Calculated properties

Within G0W0+BSE, Mg2GeO4 (space group Fd-3m) is found to have a refractive index at 589 nm with excitons of 1.761. As measured, it has a refractive index of 1.768 (spinel, at 589 nm).